Calculated properties

TS2 for Si–N bond cleavage of Si(NHSiH3)(NH2)2–NHSiH3 by HF/HCl in water, a cluster model of Si₃N₄, 3 further explicit waters, etchant at 1 mol/L, its parts already together, associative path; at this point: Si-O forms by B3LYP-D4/C-PCM → silicon–nitrogen separation along the bond to the leaving group 1.752 Å, imaginary frequency (absolute value) 74 cm⁻¹, internuclear distance of the nascent Si–O bond 2.502 Å, angle between the forming bond and the leaving-group bond 89 °
amorphous In2O3, O atom (bonded to 3 In at 2.09 to 2.15 Å), pristine structure from quench run 5 by DFT-r2SCAN (remark: such values missed their lab check; a learned potential made the glass) → nuclear quadrupole coupling constant C_Q of ¹⁷O 4.55 MHz, quadrupolar asymmetry parameter ηQ 0.66
reaction ZrI* + H* → Zr* + HI* on Si-terminated ZrSi2(021) (axes c < a < b) by optB88-vdW//rev-vdW-DF2 (remark: the same calculation in rev-vdW-DF2 missed its lab check; the path's real top is probably higher; probably too high; only an estimate, as no saddle converged) → activation energy relative to the separately adsorbed reactants 2.62 eV
Ni2Al3(10-11) (Al termination) with an adlayer of pentane-2,4-dionate, 1.93 nm² cell, acac: acetylacetonate by rev-vdW-DF2 (remark: not checked against measurements) → adlayer formation energy per adsorbate at 0.5 nm⁻², from CH4(g), H2O(g) and H2(g) 2.09 eV, adlayer formation energy per adsorbate at 1.0 nm⁻², from CH4(g), H2O(g) and H2(g) 2.04 eV, adlayer formation energy per adsorbate at 1.6 nm⁻², from CH4(g), H2O(g) and H2(g) 2.05 eV, adlayer formation energy per adsorbate at 2.1 nm⁻², from CH4(g), H2O(g) and H2(g) 2.03 eV, adlayer formation energy per adsorbate at 2.6 nm⁻², from CH4(g), H2O(g) and H2(g) 2.29 eV, adlayer formation energy per adsorbate at 3.1 nm⁻², from CH4(g), H2O(g) and H2(g) 2.46 eV
vanadium aluminum carbide (#194), Y diffusing by the vacancy mechanism, replacing aluminum, with an aluminum-site vacancy as its partner by DFT-r2SCAN (remark: not checked against measurements; an upper bound; activation energies built on it missed their lab check) → migration barrier within the (001) plane 0.91 eV, maximum saddle-point energy of the dopant-moving jumps, with the lowest dopant–vacancy pair as zero 0.28 eV
(CH3)3CNH2* → CH3C(CH2)(CH3)NH2* + H* on Ir(111) precovered with 7.8 NH/nm², periodic surface cell of 1.03 square nanometres by rev-vdW-DF2 (remark: this method missed its lab check on clean surfaces' barriers; the layer has a lower arrangement that the search missed; the barrier may be too high, as the path starts above the reactants' lowest state; the layer rearranges into a higher form than its reference, and a lower one may exist) → energy barrier for the surface reaction from the adsorbed initial state 1.63 eV, ETS relative to the gas-phase reactant 1.00 eV
a-InGaZnO (In:Ga:Zn = 2:1:1), In atom (bonded to 6 O; 3.72 Å from the defect) at an O vacancy with one H 2.1 Å away (charge -1; as H on metal; the missing O was bonded to 2 In and 1 Ga; the metals nearest to the vacant site are Ga at 1.5 Å, In at 1.7 Å, In at 2.3 Å, Ga at 3.8 Å and In at 3.9 Å) by DFT-r2SCAN (remark: not checked against measurements; a learned potential made the glass; metals trap two of the electrons, and in HSE06 such forms are almost never as stable as charge +1; without the cell's charged background, about 0.2 eV higher per unit of positive charge; with the core hole its sign may differ) → ΔEB(In 1s, initial state) with respect to the pristine-film In average 0.06 eV, initial-state In 1s core-level binding energy shift relative to the same atom in the defect-free structure -0.06 eV
3C-silicon carbide, interstitial P atom, charge state +1 by PBEsol (partly with r²SCAN force constants) + T-matrix (remark: not checked against measurements; the defect's scattering is probably a little low; a charged defect's resonance can depend on the cell's size; from a small supercell, whose images affect the defect strongly) → minimum resonant phonon-scattering frequency, sharp or broad, from the phase shifts δ(ω) 5.1 THz
p(2×1)-O/W(110) (0.5 ML, threefold hollow), Hf atom (in C6H18HfN3; bonded to 3 N, and to 2 O of the surface) of the adsorbed product of the step Hf(NMe2)4 → Hf(NMe2)3* + NMe2*, areal coverage of 0.88 per square nanometer by PBEsol ΔSCF on r²SCAN+rVV10 geometries (remark: its lab check passed, but had no case like this; its calibration, in a metal, may not carry over; the product may have lower forms; less sure for a transition metal in a compound) → Hf 4f7/2 BE (vs. EF, one-point calibration to experiment) 15.32 eV
gold (#225), freestanding (111) thin film (t = 0.71 nm), 3 atomic planes, ordered array of 6.8 H adatoms per nm² on the upper surface by DFT-r2SCAN (remark: this method missed its lab check on elements' work functions; the adsorbed layer is unstable against desorbing as molecules) → average work function of the top and bottom surfaces 5.13 eV
AlSc (#221), Co diffusing by the vacancy mechanism, at a Sc lattice site with a paired Sc vacancy, rich limits bounded by the pure elements or by spontaneously forming vacancies, no competing compounds included by optB86b-vdW on r²SCAN geometries (remark: the same calculation in r2SCAN missed its lab check; the whole cell distorts, so it may depend on the cell's size; may not be converged with the cell's size; diffusion in real samples may be far faster) → diffusion activation energy at the equilibrium vacancy concentration under Sc-rich conditions 2.40 eV, diffusion activation energy at the equilibrium vacancy concentration under Al-rich conditions 1.45 eV
IGZO, O primary knock-on atom (PKA), layered, ordered Ga/Zn sites, lattice constants b < a < c, 1 Ga + 3 In neighbours, 182 atoms, T = 0 K, PKA direction [1 -0.25 -0.31], 65° from the nearest bond direction, impact parameter 0.7 Å on the O atom 4.5 Å along the path, single run with E_PKA = 13.1 eV by r²SCAN molecular dynamics (remark: may be off, as a trajectory didn't conserve energy well) → d_min(In–In) reached in the cell 3.13 Å, shortest In-O interatomic distance in the supercell during the trajectory 1.79 Å, shortest In-Zn interatomic distance in the supercell during the trajectory 3.22 Å, d_min(O–O) reached in the cell 1.27 Å, shortest O-Zn interatomic distance in the supercell during the trajectory 1.69 Å, d_min(Zn–Zn) reached in the cell 2.93 Å